{"compound": "zinc-blende SiGe", "space_group": "F-43m", "system": "Se on Si's site, an ordered alloy, charge +1, spin 1/2, about Td symmetry, nucleus: Si with 4 Ge at 2.38 to 2.40 Å, 2.38 Å from the atom with the most spin, mean of 12 alike", "method": "PBEsol on HSE06 geometries", "spin density integrated over the atom's Voronoi cell [electrons]": 0.009}
{"compound": "gas-phase ligand exchange between HfHCl3 and AlH3 to form HfH2Cl2 and AlH2Cl", "method": "r2SCAN-D4//ωB97X-D3(BJ)", "remark": "not checked against measurements", "reaction enthalpy ΔH_r (298 K) [kJ/mol]": 50.2}
{"compound": "RuO2", "space_group": "P42/mnm", "system": "Cl migration by the interstitial mechanism, at rest Cl takes a site of O and pushes that atom out, in the fastest direction, along [001], under 1 bar of Cl2, as if the solution stayed dilute and no compound formed", "method": "r2SCAN + harmonic transition-state theory", "remark": "not checked against measurements; run without spin, though r2SCAN would give the crystal moments; one saddle of the network is mostly a move of host atoms, with an assumed prefactor; an unconverged hop may be higher; reaching this path from the most stable site may cost more", "common logarithm of the permeability coefficient in atoms per metre per second at 100 °C": -66.3, "common logarithm of the permeability coefficient in atoms per metre per second at 400 °C": -29.0, "common logarithm of the permeability coefficient in atoms per metre per second at 800 °C": -11.7}
{"compound": "wurtzite GaN", "space_group": "P63mc", "system": "Si on Ga's site next to a vacancy of Ga, charge -2, C1 symmetry, local vibrational mode: the 2nd highest of 6 found about its light atoms, mostly of atoms other than the defect's Si", "method": "r²SCAN", "remark": "the defect has a further local mode, which wasn't calculated; may lie within the host's longitudinal optical band", "isotopic shift Δν in the harmonic approximation (³⁰Si relative to ²⁸Si at the Si atom of the defect) [cm-1]": -2.1, "Δω_harm (¹⁴N → ¹⁵N at an N site 1.79 Å from the defect Si) [cm-1]": -7.1}
{"compound": "P63mc 4H-SiC with 2.78% O occupancy of the Si sublattice (1.3×10²¹ cm⁻³)", "system": "periodic array of neutral dopants, site beside 4 C (hexagonal), at the undoped r2SCAN lattice, site symmetry m", "method": "r²SCAN", "remark": "not checked against measurements; another form is close in energy, and other methods may prefer it", "average O nearest-neighbor distance [Å]": 1.998, "shortest O nearest-neighbor distance [Å]": 1.549, "longest first-neighbour distance around the oxygen atom [Å]": 2.447, "off-site displacement of the oxygen atom [Å]": 0.46, "total magnetic moment per dopant [μB]": 2, "average first-shell distance around the replaced atom in the undoped lattice [Å]": 1.888}
{"compound": "(101)-oriented alpha-cristobalite SiO2 with 4.9 Q3 Si-OH surface sites per nm²", "system": "band of the symmetric Si-Cl stretch of Cl bonded to Si (one mode per cell) at the reacting site after the step O-H* + Si(nPr)Cl3 → O-SiCl3* + C3H8, lateral cell size 1.6 nm²", "method": "r2SCAN+rVV10", "remark": "not checked against measurements; the product may have lower forms; less sure, as it couples to atoms that were held", "infrared intensity I_⊥ (per cell, field perpendicular to the surface plane) [km/mol]": 31}
{"compound": "free-standing TiO2 in the rutile structure (P42/mnm, (110) slab, thickness = 6 cation layers)", "system": "2×1 lateral cell (38 Å²), no adsorbates, 2 substitutional Sm at Ti sites and 1 V_O, dopants in the subsurface cation layer", "method": "one-shot HSE06 on r2SCAN+rVV10 orbitals and geometries", "remark": "not checked against measurements; the k-mesh can miss a band edge; 4f levels left out", "ionization potential (IP) at the face nearest the dopants [eV]": 8.67, "ionization energy at the surface far from the dopants [eV]": 8.39}
{"compound": "AlH3(N(CH3)3) adsorbed on Al-terminated Al3Ta(110) precovered with 8.6 CH3O per nm²", "system": "1.4 nm² cell", "method": "rev-vdW-DF2", "remark": "an adsorbed state may be short-lived; it may split as it lands; the layer has a lower arrangement that the search missed", "d(Al–N) in the adsorbate [Å]": 2.06, "d(C–N) in the adsorbate [Å]": 1.48, "d(Al–H) in the adsorbate [Å]": 1.61}
{"compound": "HI decomposition (HI* → H* + I*) over Cl-modified Rh(111) with 7.0 Cl adatoms per nm²", "system": "simulation cell of 1.01 nm² in the surface plane", "method": "optB88-vdW//rev-vdW-DF2", "remark": "the same calculation in rev-vdW-DF2 missed its lab check on clean surfaces' barriers", "E_a of the reverse step, with the products adsorbed apart as the reference [eV]": 1.07}
{"compound": "HBr-modified Ge(100) (1.6 HBr nm⁻² added to the bare p(2×2) buckled-dimer surface)", "system": "recoil ejection of Br from the surface, one trajectory with 3.871 eV imparted along the outward normal to the topmost atom, Br, held to the surface by 1 Br-Ge bond, 1.28 nm² surface cell at 0 K", "method": "r2SCAN molecular dynamics", "upward displacement of the Br atom at 18.39 fs [Å]": 0.54, "upward displacement of the Br atom at 38.19 fs [Å]": 1.04, "upward displacement of the Br atom at 62.39 fs [Å]": 1.54, "upward displacement of the Br atom at 90.99 fs [Å]": 2.01, "upward displacement of the Br atom at 128.39 fs [Å]": 2.50}
{"compound": "M-phase (P21/c) Hf0.5Zr0.5O2 (001) film with 6 layers of metal ions and vacuum on both sides", "system": "Hf and Zr alternating by plane, 2×1 in-plane cell, bare surfaces, substitutional Gd on Hf (2) and O vacancies (1) per 53 Å² cell, dopants in the subsurface cation layer at the face with the lower undoped vacuum level", "method": "one-shot HSE06 on r2SCAN+rVV10 orbitals and geometries", "remark": "the same calculation in r2SCAN+rVV10 missed its lab check; includes a lasting rearrangement of the host", "E_seg relative to the slab center (negative favors segregation) [eV per Gd]": 0.006}
{"compound": "non-crystalline In-Zn oxide of metal composition In:Zn = 5:1", "system": "O atom (bonded to 4 In at 2.17 to 2.29 Å), melt-quench model no. 4, without defects", "method": "LAK on r2SCAN geometries", "remark": "such values missed their lab check; a learned potential made the glass", "¹⁷O quadrupolar coupling constant C_Q [MHz]": 2.55}